DFT results

We ran HSE06 on monoclinic ZnCdSe2 (space group No. 8) and found that its enthalpy of formation is -0.80 eV per atom.
When rhombohedral In3GaPSb3 (space group No. 160) is calculated with HSE06, the calculated band gap is 0.00 eV.
When Ga5Al3Sb8 (space group P3m1) is calculated with PBEsol, the lowest optical-branch frequency at the BZ center (negative for an imaginary mode) is 22.06 1/cm, the directionally averaged lattice thermal conductivity κ_L at 300 K is 21.88 W/(m K), the lattice thermal conductivity perpendicular to the c axis at 300 K is 24.09 W/(m K), the lattice thermal conductivity κ_L along c at 300 K is 17.46 W/(m K) and the direction-averaged lattice contribution to the thermal conductivity at 300 K with every element isotopically pure is 22.27 W/(m K).
We ran EV93 on monoclinic Cd6SeS3Te2 (space group No. 5) (+3.6% shear strain between [100] and [010]) and found that its calculated band gap is 1.15 eV.